Compound & Symmetry & Functional & Result \\
\hline
Cu1 Ti2 Zn1 & Fm-3m & r²SCAN & density 6.24 g/cm³; energy above competing phases 61 meV/atom; cohesive energy 3.83 eV/atom; states at Fermi level 0.79 per eV per atom \\
Ba3 Ca1 O9 Ru2 & P63/mmc & r²SCAN & density 6.01 g/cm³; energy above competing phases -73 meV/atom; cohesive energy 5.47 eV/atom \\